According to rev-vdW-DF2, the reaction SiCl3CH3* → SiCl2CH3* + Cl* on Si-terminated MnP-type RhSi(011) (axes b < a < c) has a Si–Cl distance in the transition state, breaking bond of 2.43 Å, a ν‡ (magnitude of the imaginary frequency, fixed slab) of 134 cm⁻¹, a net adsorbate charge at the transition state from Bader analysis of -0.33 e and a ZPE difference between transition state and initial state of -0.03 eV.
According to HSE06-D3//r2SCAN+rVV10, Al(NMe2)3 adsorbed on Si(100)-(2×1), with one Cl on each dimer atom (coverage 0.85 × 10¹⁴ cm⁻², molecular state) (remark: not checked against measurements; the gap nearly closes, so it's sensitive to the cell and method; counts from the monomer, though the vapour can be largely dimers; at best metastable, as a reacted form is lower in r2SCAN+rVV10) has an E$_{ads}$ (negative for stable adsorption) of -0.61 eV.
According to r2SCAN+rVV10, W(CO)$_6$/α-Al$_2$O$_3$(0001) (clean surface) (coverage 0.73 × 10¹⁴ cm⁻², molecular state) has a total Bader charge summed over the adsorbate atoms, net of nuclear charge of -0.04 e and a VL shift upon adsorption of -1.40 eV.
According to LAK on r2SCAN geometries, an O atom (bonded to 2 In, 1 Ga and 1 Zn; 2.63 Å from the defect) at an O vacancy (charge 0; the missing O was bonded to 2 In and 2 Zn; nearest metals Zn at 1.6 Å, Zn at 1.9 Å, In at 2.1 Å, In at 2.5 Å and Ga at 3.4 Å) in amorphous 2:1:1 indium-gallium-zinc oxide (remark: such values missed their lab check; a learned potential made the glass) has a nuclear quadrupole coupling constant C_Q of ¹⁷O of -1.63 MHz.
According to r2SCAN molecular dynamics, one impact of a neutral 15 eV Ar atom on amorphous SiO2 with 1.4 free OH per nm² (incident along the normal, aimed at a point 0.1 Å from the highest Si atom, on a line that passes 1.28 Å from O at the top and 1.96 Å from H 0.1 Å above the top, slab at 0 K) (remark: not checked against measurements; one trajectory, not a mean; a learned potential made the glass) has a number of substrate bonds left broken of 0.00.
At the B3LYP-D4/C-PCM level, the second transition state in the aqueous cleavage of the Si-O bond of SiH(OH)2-OSiH3 (a cluster model of hydrogen silsesquioxane) by water (helped by H3PO4) (3 further explicit waters, etchant at 1 mol/L, associative path; at this point: H transfer) shows a Si–O(leaving group) distance of 1.791 Å and an abs(ν$_{imag}$) of 630 cm⁻¹.
According to RPBE ΔSCF on r2SCAN+rVV10 geometries, an O atom (bonded to C, and to Mo of the surface) of intact adsorbed tricarbonyl(1,3-cyclohexadiene)ruthenium on uncovered (110) face of molybdenum (surface coverage 0.89 nm⁻²) (remark: its lab check passed, but had no case like this) has an O 1s binding energy (referenced to the Fermi level, calibrated to one measured line) of 530.73 eV.
At the HSE06 + a hydrogenic model with r2SCAN's band mass level, N on Te's site in ZnTe (space group F-43m) (remark: spin-orbit coupling matters here, and is left out; not checked against measurements) shows an ε(−/0) − E$_v$ of 0.07 eV and an E$_c$ − ε(−/0) of 2.25 eV.
At the HSE06 on r2SCAN geometries level, an O atom (neighbours In at 2.18 Å (which has 5 O), In at 2.21 Å (6 O), In at 2.23 Å (6 O), Zn at 2.30 Å (5 O); 4.8 Å from the defect) at an O vacancy holding one H (charge 0; as H on metal; the missing O was bonded to 3 In and 1 Zn; nearest metals Zn at 1.6 Å, In at 2.1 Å, In at 2.2 Å, In at 3.6 Å and In at 3.6 Å) in amorphous 4:1:1 indium-gallium-zinc oxide (remark: not checked against measurements; a learned potential made the glass; this form is never the stable one in HSE06) shows an A$_{iso}$(¹⁷O) of -52.5 MHz, a principal value of A(¹⁷O) with the smallest magnitude of -38.0 MHz, a principal ¹⁷O HFCC (middle in magnitude) of -38.9 MHz and a principal ¹⁷O HFCC (largest in magnitude) of -80.6 MHz.
According to DFT-r2SCAN, Ir (space group Fm$\bar{3}$m, #225) (constant hydrostatic P = 8 GPa, tension ∥ [100], other σ$_{ij}$ relaxed, σ and ε referenced to the state under P alone) (remark: past the first instability in r2SCAN) has a deformation enthalpy at 27.5% elongation of 947.1 meV per atom, a deformation enthalpy at 30% elongation of 1056.6 meV per atom and a deformation enthalpy at 32.5% elongation of 1163.4 meV per atom.
At the DFT-PBEsol level, ZnO (wurtzite), Li content 4.17% and Y content 4.17% of cation sites (unstressed single-domain crystal, disorder represented by a single Zn$_{44}$Li$_2$Y$_2$O$_{48}$ quasirandom cell) (remark: not checked against measurements) shows a 33 component of the piezoelectric stress tensor e of 1.46 C/m2, a 31 component of the piezoelectric stress tensor e of -0.67 C/m2, a 15 component of the piezoelectric stress tensor e of -0.49 C/m2 and an effective piezoelectric stress coefficient e$_{31}$,f of a clamped film of -1.50 C/m2.
At the ωB97M-V//r2SCAN+rVV10 level, the reaction Zr(NH2)* + F* + NH3(g) → Zr(NH2)2* + HF(g) at a top Zr atom (originally bonded to 6 F) on β-ZrF4(100) (1.54 nm² cell) (remark: not checked against measurements; a state may be metastable) shows a ΔE$_{rxn}$ for the ligand-uptake step of 0.91 eV.